Calculated properties

Task: estimate the vdW-DF-cx result for orthorhombic SnSiC (Imm2) (on the lattice of GeSiC).
Answer: density of states within about 0.2 eV of the Fermi level 0.173 states/eV per atom

Task: estimate the LDA (VWN) result for cubic ZrTaMo2 (Fm-3m).
Answer: density of states within about 0.2 eV of the Fermi level 1.159 states/eV per atom and mean Fermi velocity 5.182 10⁵ m/s

Q: What does HSE06 give for tetragonal MnPt8 (I4/mmm) (+4.5% shear strain between [100] and [001])?
A: The density of states within about 0.2 eV of the Fermi level is 0.560 states/eV per atom, the spin polarisation near the Fermi level is 1.88 % and the largest spin moment on one atom is 4.318 μB.

Q: What does PBEsol give for MoN (P63/mmc) (+1.5% uniaxial strain along [0001])?
A: The density of states within about 0.2 eV of the Fermi level is 0.383 states/eV per atom, the energy relative to the unstrained cell is 4.887 meV/atom and the uniaxial stress, positive in tension is 10.48 GPa.

Task: estimate the HSE06 result for orthorhombic Hf2Ta2C3N (Pmmm).
Answer: density of states within about 0.2 eV of the Fermi level 0.176 states/eV per atom

Task: estimate the optPBE-vdW result for rhombohedral MnHgSe2 (R-3m).
Answer: density of states within about 0.2 eV of the Fermi level 0.300 states/eV per atom, mean Fermi velocity 2.422 10⁵ m/s, spin polarisation near the Fermi level -39.46 % and largest spin moment on one atom 2.961 μB

Q: What does r2SCAN+rVV10 give for trigonal nickel gallate (P-3m1)?
A: The density of states within about 0.2 eV of the Fermi level is 0.052 states/eV per atom, the spin polarisation near the Fermi level is 88.67 %, the shear modulus (Hill average) is 52.75 GPa, the Young's modulus (Hill average) is 137.8 GPa, the elastic constant C11 is 282.5 GPa and the elastic constant C12 is 131.7 GPa.

Task: estimate the rVV10 result for hexagonal ZrSeTe (P63mc).
Answer: density of states within about 0.2 eV of the Fermi level 0.260 states/eV per atom

Q: What does optB86b-vdW+U give for trigonal Sn6O (P-31m)?
A: The density of states within about 0.2 eV of the Fermi level is 0.588 states/eV per atom.

Q: What does HSE06 give for PtCdAg2 (P-6m2)?
A: The density of states within about 0.2 eV of the Fermi level is 0.277 states/eV per atom and the mean Fermi velocity is 10.14 10⁵ m/s.

Task: estimate the M11-L result for tetragonal HfPd5Al (P4/mmm).
Answer: density of states within about 0.2 eV of the Fermi level 0.175 states/eV per atom

Task: estimate the PBEsol result for monoclinic Ti3WAl4 (C2/m).
Answer: density of states within about 0.2 eV of the Fermi level 0.729 states/eV per atom, shear modulus (Hill average) 64.87 GPa, Young's modulus (Hill average) 168.6 GPa, Poisson's ratio (Hill average) 0.300, longitudinal speed of sound in a polycrystal 6.228 km/s and transverse speed of sound in a polycrystal 3.330 km/s